First-principles data

According to PET-OMat-S+D3(BJ) (machine-learned potential), In3V3N8 (P-6) (-0.8% biaxial strain in the (0001) plane) has a total energy per atom referenced to zero strain of 1.041 meV atom⁻¹ and a half-trace of the in-plane stress tensor (compression negative) of -1.416 GPa. According to DFT (r2SCAN), TiMoSe4 (P-6m2) has a density of states within about 0.2 eV of the Fermi energy of 0.176 states/eV per atom. At the r²SCAN+rVV10 level, Cd5Se2Te3 (I-4m2) (pressurized to 4 GPa) shows a calculated Eg (direct) of 1.160 eV. According to DFT (LDA), Ni2OsSi (Fm-3m) (keeping the MnNi2Si lattice) has a net magnetization of 0.00 μ_B/atom.